clean Si0.5Ge0.5(001)-2×1, strained to the lattice of Si (−2.0%), reaction PH3(g) → PH2* + H* (dissociative adsorption) at the two atoms of one dimer (bare Ge and bare Ge), 2.36 nm² cell
functional: r2SCAN+rVV10
remark: one random arrangement of the alloy
transition-state interatomic distance of the P–Ge bond made in the reaction: 2.35 Å
transition-state interatomic distance of the H–Ge bond made in the reaction: 1.93 Å
TS bond length of the P–H bond that is cleaved: 1.65 Å
lower bound on the imaginary vibrational wavenumber of the transition state: 901 cm⁻¹

Ge(001)-(2×1):Cl, reaction P(SiH3)3(g) + Cl* → P(SiH3)2* + SiH3Cl(g) (exchange with a surface group; the two bonds swap partners) at a surface Ge atom, periodic surface cell, 2.56 nm²
functional: r2SCAN+rVV10
transition-state interatomic distance of the P–Ge bond made in the reaction: 2.34 Å
transition-state interatomic distance of the Si–Cl bond made in the reaction: 2.30 Å
TS bond length of the P–Si bond that is cleaved: 2.43 Å
TS bond length of the Ge–Cl bond that is cleaved: 3.43 Å
lower bound on the imaginary vibrational wavenumber of the transition state: 162 cm⁻¹